compound; symmetry; system; functional; remark; result; measured
Mg2NiMnO4; P4/mmm; -; r²SCAN+U; -; K_0 175 GPa; -
La9C56; C2/m; -; r²SCAN+rVV10; -; K_0 113 GPa; -
CoLa2LiO6; P2_1/c; -; r²SCAN; -; heat of formation -2.59 eV per atom; -
RhPt2SnBi2; P-3m1; -; r²SCAN+rVV10; -; "rigidity modulus 40 GPa; Young's modulus of elasticity 108 GPa"; -
beryllium telluride (BeTe); P6_3mc; -; HSE06; -; calculated electronic band gap 2.88 eV; BeTe (zinc blende, F-43m): band gap = 2.8 eV (300 K, indirect, optical reflection)
GaPt3Co2; Immm; -; r²SCAN; -; heat of formation -0.35 eV per atom; -
Bi4Zn3RhHf10Cs; P4mm; -; r²SCAN; -; K_0 57 GPa; -
Sc17Mo3TcO36; P1; (001) surface; r²SCAN; may be polar; surface energy 0.85 J/m2; -